{"compound": "In-substituted SrTiO3 perovskite (2 In replacing Ti, 1 O vacancy, 4-f.u. cell)", "system": "lowest-energy configuration found, relaxed at zero stress, space group Cm, pseudocubic axes a ≤ b ≤ c, single domain, clamped, 0 K", "method": "r2SCAN+rVV10 with PBEsol's Born charges and ε∞", "remark": "this method missed its lab check; omits the quantum motion that keeps real SrTiO3 non-polar", "large-signal εr (E ∥ a, ±1 MV/cm)": 26.3, "polarization change ΔP along a under an applied field of 1 MV/cm [μC cm⁻²]": 2.24, "Wst (1 MV/cm, E ∥ a) [J/cm³]": 1.13}
{"compound": "anatase polymorph of TiO2 with 2 O-site vacancies and substitution of 2 Ti by Zn per 8 formula units", "system": "lowest-energy arrangement identified, zero stress, space group P21, ideal anatase setting with a ≤ b, monodomain, clamped (constant-strain) response at 0 K", "method": "DFT (LDA)", "remark": "the same calculation in r2SCAN+rVV10 missed its lab check; the anatase cell is probably only metastable; the anatase cell is partly reconstructed", "relative permittivity εr in the b direction from the D–E chord between ±1 MV/cm": 33.4, "change in polarization along b on applying 1 MV/cm [μC cm⁻²]": 2.87, "stored energy density ∫E dP from 0 to 1 MV/cm along b [J/cm³]": 1.44}